## cubic lanthanum titanium germanide (La2TiGe6) (No. 225)
r2SCAN results
shear modulus: 36.6 GPa
Young's modulus: 96.3 GPa
Poisson ratio: 0.32
density: 6.75 g/cm³
hydrostatic bulk modulus: 87.1 GPa
universal anisotropy index: 0.01

## CrRhTiO6 (P42nm)
r2SCAN+U results
shear modulus: 103 GPa
Young's modulus: 269 GPa
Poisson ratio: 0.31
density: 5.42 g/cm³
hydrostatic bulk modulus: 236 GPa
universal anisotropy index: 2.2